1. rebonded SB steps on clean Si(001)-(2×1), reaction Si2H6(g) → Si2H5* + H* (dissociative adsorption) at the two atoms of the upper terrace's last dimer (bare Si and bare Si), 4.73 nm² slab cell: rev-vdW-DF2//r2SCAN+rVV10 (remark: r2SCAN+rVV10 missed its lab check on barriers; the steps were kept buckled, though a level form with spins is lower in some methods) forward reaction barrier from the adsorbed state 0.37 eV, apparent barrier referenced to separated reactants -0.23 eV, reverse reaction barrier 1.92 eV, overall energy barrier (largest rise from any state to a later one) 0.37 eV